Simulation summary

| crystal | symmetry | system | method | remark | result | expt. |
|---|---|---|---|---|---|---|
| Nb3Ag2 | I4/mmm | - | r2SCAN-L | - | ΔEf 0.1 eV/atom | - |
| NbTaSi2C4 | P3m1 | -2.4% uniaxial strain along [11-20], other dimensions held | r2SCAN meta-GGA | - | lowest zone-centre optic mode frequency (negative when imaginary) 78.53 1/cm | - |
| TiNbVW | F-43m | - | vdW-DF3-opt2 | - | elastic constant C44 39.70 GPa; ν (Hill average) 0.386; polycrystalline longitudinal elastic wave velocity vl 5.055 km/s; polycrystalline shear wave velocity 2.179 km/s; Debye temperature ΘD from the average sound velocity 292.7 K | - |
| GaAl₃PSb₃ | R3m, rhombohedral | - | DFT (PBEsol) | without LO-TO splitting | ω_max(Γ) 418 1/cm | - |
| Ba₂Sc₂O₅ | P4/mmm, tetragonal | - | r2SCAN meta-GGA | - | mass density 5.227 g/cm³; average nearest-neighbour interatomic distance 2.219 angstrom; unit cell dimension a 4.143 angstrom; cell length c 8.226 angstrom; average distance from the Sc site to its 5 nearest neighbors 2.071 angstrom | - |
| Mn₃ZnS₂Te₂ | Pm, monoclinic | under +3.6% shear between [001] and [010] | DFT (PBEsol) | - | highest zone-center phonon frequency of the computed cell 337.8 1/cm; largest local magnetic moment (spin contribution) 4.010 Bohr magnetons; elastic strain energy 0.632 meV/atom; shearing stress 0.254 GPa | - |
| AlNbO4 | I41md | +0.75% shear strain between [001] and [100] | HSE12s | - | calculated VBM–CBM gap 4.1 eV | - |
| MgLaScCd | F-43m | - | r2SCAN meta-GGA | - | lowest zone-centre optic mode frequency (negative when imaginary) 97.82 1/cm | - |
| SnPtS₃Te | Pm, monoclinic | - | PET-OMat-S+D3(BJ) (machine-learned potential) | doubtful: it relaxed to a cell whose proportions differ from the given one's by over 8% | highest zone-center phonon frequency of the computed cell 318.1 1/cm | - |
| cubic magnesium dioxide | - | - | SevenNet-0 (machine-learned potential) | - | lowest zone-centre optic mode frequency (negative when imaginary) 169.7 1/cm | - |
| KNa₂Sb | R3m, rhombohedral | - | PET-MAD-S 1.6 (machine-learned potential) | - | ΔEf -0.5 eV/atom | - |
| Pb₂SnS₂Te | P3̄m1, trigonal | - | DFT (PBEsol) | - | bulk modulus 54 GPa | - |
| In3AlAs4 | P-4m2 | - | PET-OMat-S (machine-learned potential) | - | volume 28 Å³ per atom | - |
| BaPtAl₂ | R3m, rhombohedral | - | PET-OMat-S (machine-learned potential) | without LO-TO splitting | ω_max(Γ) 347 1/cm | - |
| BaAu2SnSe4 | I222 | - | r2SCAN meta-GGA | - | lowest zone-centre optic mode frequency (negative when imaginary) 30.59 1/cm | - |
| Zr₂Ta₂SiGe | Imma, orthorhombic | - | DFT-LDA | doubtful: it includes the strain energy of another functional's geometry | ΔEf -0.7 eV/atom | - |
| Na₂BaSiTe₄ | I4̄2m, tetragonal | - | vdW-DF-C09 | - | direction-averaged hole mass mh (harmonic mean) 0.697 m₀ | - |
| Ga4AlSb5 | R3m | - | PET-MAD-S 1.6+D3(BJ) (machine-learned potential) | - | bulk modulus 52 GPa | - |
| Sn₅GeSi₄C₂ | Cm, monoclinic | (001) plane strained biaxially by +2% | r2SCAN meta-GGA | - | elastic strain energy 9.918 meV/atom; average in-plane normal stress (+ tensile, − compressive) 3.507 GPa | - |
| Zn4InGaO7 | P63/mmc | -1.2% biaxial strain in the (11-20) plane | r2SCAN meta-GGA | - | calculated VBM–CBM gap 1.6 eV | Zn4InGaO7 (amorphous): optical gap 2.85 eV (298 K, nominal target composition, film Zn content differs, Tauc plot) |
| Be₅Hf | P6/mmm, hexagonal | - | rMS-RPBEl | - | D(E) averaged from about 0.2 eV below to about 0.2 eV above EF 0.249 states/eV per atom | - |
| SrCaTi2SnO8 | Cm | - | DFT (PBEsol) | without LO-TO splitting | ω_max(Γ) 669 1/cm | - |
| SnRuGe | F4̄3m, cubic | - | DFT (PBEsol) | - | ΔEf 0.0 eV/atom | - |
| Cs₂TiSe₃ | Cmcm, orthorhombic | (010)-plane biaxial strain: +2%, cell clamped out of plane | r2SCAN meta-GGA | - | lowest zone-centre optic mode frequency (negative when imaginary) 30.00 1/cm | - |